Computed values

r2SCAN on HSE06 geometries gives an oxygen monovacancy in rutile (TiO2) (charge +1, spin 1/2, about Cs symmetry, nucleus: O with 3 Ti at 1.87 to 2.00 Å, 2.0 Å from the atom with the most spin) (remark: the defect's images may have set the spin's place; its structure isn't quite that of the measured centre; the sign means little, as η is near 1) a quadrupolar coupling constant χ of oxygen-17 of -1.19 MHz. r2SCAN on HSE06 geometries gives a fluorine interstitial defect in InGaZnO4 in P2/m, No. 10 (Ga and Zn ordered in rows, charge +2, spin 3/2, about Cs symmetry, nucleus: O with 1 Ga at 1.90 Å and 2 Zn at 2.03 Å, with the most spin) a quadrupolar coupling constant χ of oxygen-17 of -7.33 MHz and an integrated spin magnetization in the atom's Voronoi volume of 0.536 electrons. r2SCAN on HSE06 geometries gives a vacancy–hydrogen defect pair (V_Al–H_i) in sapphire (Al2O3) (charge -1, spin 1/2, about C1 symmetry, nucleus: O with 3 Al at 1.78 to 1.86 Å and 1 H at 2.04 Å, 3.14 Å from the atom with the most spin) a quadrupolar coupling constant χ of oxygen-17 of -1.48 MHz and an integrated spin magnetization in the atom's Voronoi volume of 0.036 electrons. PBEsol on HSE06 geometries predicts that a tantalum interstitial defect in monoclinic HfO2 in P21/c, No. 14 (charge -2, spin 1/2, about C1 symmetry, nucleus: O with 4 Hf at 2.15 to 2.27 Å and 1 Ta at 2.22 Å, 2.22 Å from the atom with the most spin) (remark: this charge is never the stable one; the sign means little, as η is near 1) has a quadrupolar coupling constant χ of oxygen-17 of 1.64 MHz. r2SCAN on HSE06 geometries predicts that nitrogen replacing oxygen in cubic Y2O3 in Ia-3, No. 206 (charge +3, spin 1, about C1 symmetry, nucleus: O with 4 Y at 2.28 to 2.31 Å, 2.88 Å from the atom with the most spin) (remark: this charge is never the stable one) has a quadrupolar coupling constant χ of oxygen-17 of 1.15 MHz and an integrated spin magnetization in the atom's Voronoi volume of 0.038 electrons. r2SCAN on HSE06 geometries predicts that a vacancy–vacancy defect pair (V_O–V_O) in α-quartz GeO2 (charge -1, spin 1/2, about C2 symmetry, nucleus: O with 2 Ge at 1.72 to 1.80 Å, 3.78 Å from the atom with the most spin, mean of 2 alike) has a quadrupolar coupling constant χ of oxygen-17 of -7.13 MHz and an integrated spin magnetization in the atom's Voronoi volume of 0.043 electrons. r2SCAN on HSE06 geometries predicts that a hydrogen–hydrogen defect pair (H_i–H_i) in baddeleyite (ZrO2) (charge +1, spin 1/2, about C1 symmetry, nucleus: O with 4 Zr at 2.14 to 2.29 Å, 2.14 Å from the atom with the most spin) (remark: this charge is never the stable one) has a quadrupolar coupling constant χ of oxygen-17 of -0.41 MHz and an integrated spin magnetization in the atom's Voronoi volume of 0.066 electrons. r2SCAN on HSE06 geometries predicts that copper replacing titanium in antiferrodistortive SrTiO3 (charge -2, spin 1/2, about C1 symmetry, nucleus: O with 2 Ti at 1.93 to 2.03 Å and 2 Sr at 2.67 to 2.69 Å, 5.86 Å from the atom with the most spin) (remark: some of the distortion may be the host's own) has a quadrupolar coupling constant χ of oxygen-17 of -1.03 MHz and an integrated spin magnetization in the atom's Voronoi volume of 0.005 electrons. r2SCAN on HSE06 geometries predicts that a carbon–oxygen defect pair (C_Si–O_i) in alpha-quartz SiO2 in P3221, No. 154 (charge +1, spin 1/2, about C1 symmetry, nucleus: O with 1 O at 1.33 Å, part of the defect and with the most spin) has a quadrupolar coupling constant χ of oxygen-17 of 19.9 MHz and an integrated spin magnetization in the atom's Voronoi volume of 0.704 electrons. r2SCAN on HSE06 geometries predicts that nitrogen replacing oxygen in rock salt MgO (charge +1, spin 1, about D3d symmetry, nucleus: O with 6 Mg at 2.09 to 2.11 Å, 5.94 Å from the atom with the most spin, mean of 6 alike) has a quadrupolar coupling constant χ of oxygen-17 of -0.19 MHz and an integrated spin magnetization in the atom's Voronoi volume of 0.004 electrons. r2SCAN on HSE06 geometries gives a native oxygen interstitial in ordered Hf0.5Zr0.5O2 in Pc, No. 7 (polar orthorhombic phase, Hf and Zr in alternate (001) planes, charge +1, spin 1/2, about C1 symmetry, nucleus: O with 1 O at 1.31 Å, 1 Hf at 2.14 Å and 1 Zr at 2.21 Å, part of the defect and with the most spin) (remark: this charge is never the stable one; the sign means little, as η is near 1) a quadrupolar coupling constant χ of oxygen-17 of -13.2 MHz. r2SCAN on HSE06 geometries predicts that a vacancy–hydrogen defect pair (V_N–H_i) in Si2N2O in Cmc21, No. 36 (charge +1, spin 1/2, about C1 symmetry, nucleus: O with 2 Si at 1.59 to 1.64 Å, 4.62 Å from the atom with the most spin) (remark: this charge is never the stable one) has a quadrupolar coupling constant χ of oxygen-17 of -4.74 MHz and an integrated spin magnetization in the atom's Voronoi volume of 0.034 electrons. r2SCAN on HSE06 geometries gives a vacancy–hydrogen defect pair (V_Ga–H_i) in beta-Ga2O3 (charge -1, spin 1/2, on the Ga site with 4 O at a mean 1.84 Å, about Cs symmetry, nucleus: O with 4 Ga at 1.87 to 2.09 Å, 2.74 Å from the atom with the most spin, mean of 2 alike) a quadrupolar coupling constant χ of oxygen-17 of -2.18 MHz and an integrated spin magnetization in the atom's Voronoi volume of 0.031 electrons. r2SCAN on HSE06 geometries predicts that C on La's site in hexagonal La2O3 in P-3m1 (charge +3, spin 1, about C1 symmetry, nucleus: O with 1 C at 1.28 Å and 3 La at 2.67 to 3.18 Å, 3.13 Å from the atom with the most spin) (remark: a lower, rearranged state exists; not fully relaxed; the sign means little, as η is near 1) has a quadrupolar coupling constant χ of oxygen-17 of 6.59 MHz. r2SCAN on HSE06 geometries predicts that Cu on In's site in bixbyite In2O3 in Ia-3 (charge +1, spin 3/2, on the In site with 6 O at a mean 2.18 Å, about C1 symmetry, nucleus: O with 1 Cu at 2.05 Å and 3 In at 2.17 to 2.22 Å, 2.05 Å from the atom with the most spin) (remark: the ground state is unsure) has a quadrupolar coupling constant χ of oxygen-17 of -3.20 MHz and an integrated spin magnetization in the atom's Voronoi volume of 0.165 electrons. r2SCAN on HSE06 geometries gives a copper–fluorine defect pair (Cu_Zn–F_O) in wurtzite ZnO in P63mc, No. 186 (charge +1, spin 1/2, about Cs symmetry, nucleus: O with 1 Cu at 1.87 Å and 3 Zn at 1.97 to 2.01 Å, 1.87 Å from the atom with the most spin, mean of 2 alike) a quadrupolar coupling constant χ of oxygen-17 of -1.38 MHz and an integrated spin magnetization in the atom's Voronoi volume of 0.084 electrons. r2SCAN on HSE06 geometries gives Mg on Si's site next to O on N's site in β-Si3N4 in P63/m (charge +1, spin 1, on the N site with 3 Si at a mean 1.74 Å, about C1 symmetry, nucleus: O with 2 Si at 1.68 to 1.71 Å and 1 Mg at 1.94 Å, part of the defect, 3.24 Å from the atom with the most spin) a quadrupolar coupling constant χ of oxygen-17 of -5.17 MHz and an integrated spin magnetization in the atom's Voronoi volume of 0.001 electrons.